Calculated properties

Formula; Case; Functional; Remark; Result
a-SiO2 (4.1 OH/nm²); "reaction [C2H3O2]* + MoOF4 → F* + [C2H3O2]MoOF3 at a full inhibitor layer of acetic acid (bound by AcOH + OH* → C2H3O2* + H2O; 3.4 per nm²), 1.45 nm² cell, gas at 10 Pa"; transition-state theory on r²SCAN+rVV10; "not checked against measurements; from a constrained structure, not a true saddle; one patch of a glass that a learned potential made; the slab has a lower form; with estimated vibrations"; "lg(r_net / s⁻¹) per site, competing pathways excluded, T = 250 °C 3.8; lg(r_net / s⁻¹) per site, competing pathways excluded, T = 400 °C 2.9; lg(r_net / s⁻¹) per site, competing pathways excluded, T = 550 °C 2.3"
a-Si3N4 with an areal density of 4.3 per nm² for NH2 and 4.3 per nm² for NH; "reaction N-H* + Hf(NMe2)4 → N-Hf(NMe2)3* + HNMe2 (Hf(NMe2)4 = tetrakis(dimethylamido)hafnium) at a full inhibitor layer of trichloro(propyl)silane (bound by Si(nPr)Cl3 + H* → SiC3H7Cl2* + HCl; 2.6 per nm²), 1.16 nm² cell, gas at 10 Pa"; transition-state theory on rev-vdW-DF2//r²SCAN+rVV10; "not checked against measurements; an unconfirmed saddle; its edge-sharing tetrahedra may be unusually reactive; one patch of a glass that a learned potential made; the separated products may be too high; the slab has a lower form; with estimated vibrations"; "lg(r_net / s⁻¹) per site, competing pathways excluded, T = 150 °C -29.3; lg(r_net / s⁻¹) per site, competing pathways excluded, T = 250 °C -25.0; lg(r_net / s⁻¹) per site, competing pathways excluded, T = 350 °C -22.0"